Computed values

Calculations on Zr8Mo (I4/mmm) with HSE06 yield a density of states within about 0.2 eV of the Fermi level of 1.244 states/eV per atom.
Calculations on FePd7 (Fm-3m) (+2.25% biaxial strain in the (110) plane) with LDA yield a density of states within about 0.2 eV of the Fermi level of 1.351 states/eV per atom, a spin polarisation near the Fermi level of -27.12 %, a largest spin moment on one atom of 3.306 μB, a magnetocrystalline anisotropy (positive for an easy axis) of -0.003 meV/atom, a magnetocrystalline anisotropy per volume (positive for an easy axis) of -0.031 MJ/m³ and an orbital moment of the most magnetic element of 0.076 μB.
With HISS, we obtain for L12 Fe3Ga (-0.75% uniaxial strain along [111]) (remark: doubtful: the cells may be in different spin or electronic states, so their differences needn't come from the stated change) a density of states within about 0.2 eV of the Fermi level of 0.361 states/eV per atom, a spin polarisation near the Fermi level of -37.62 % and a largest spin moment on one atom of 2.882 μB. As measured, unstrained Fe3Ga (Fm-3m) has an ordered moment of 2.18 μB (for Fe, 298 K, site D).
With HSE06, we obtain for CaAuAs (P4/nmm, tetragonal) a density of states within about 0.2 eV of the Fermi level of 0.029 states/eV per atom.
Calculations on CeBiO2Te (P21/m, monoclinic) with LDA (VWN) yield a density of states within about 0.2 eV of the Fermi level of 1.879 states/eV per atom, a spin polarisation near the Fermi level of 81.43 % and a largest spin moment on one atom of 0.685 μB.
Calculations on CaPdSn6 (P4/mmm, tetragonal) with r²SCAN yield a density of states within about 0.2 eV of the Fermi level of 0.506 states/eV per atom.
Calculations on Ti2MnIr2PdSn2 (P-4m2) with LDA yield a density of states within about 0.2 eV of the Fermi level of 0.570 states/eV per atom.
Calculations on In2BiSb (P21/m, monoclinic) (-0.75% biaxial strain in the (100) plane) with HSE06 (remark: doubtful) yield a density of states within about 0.2 eV of the Fermi level of 0.144 states/eV per atom.
Calculations on AuZn5 (Cmmm, orthorhombic) with SCAN+rVV10 yield a density of states within about 0.2 eV of the Fermi level of 0.240 states/eV per atom.
Calculations on AgGeBi2Te4 (P2/m, monoclinic) (at 2 GPa) with PBEsol yield a density of states within about 0.2 eV of the Fermi level of 0.530 states/eV per atom.
With HSE06, we obtain for TaNb6 (I4/mmm, tetragonal) (remark: doubtful: the k-mesh, or the interpolation on it, may be too coarse) a density of states within about 0.2 eV of the Fermi level of 1.142 states/eV per atom.
With BLYP, we obtain for La3IrNi2Pb3 (P-62m, hexagonal) (-1.5% biaxial strain in the (0001) plane) a density of states within about 0.2 eV of the Fermi level of 0.519 states/eV per atom.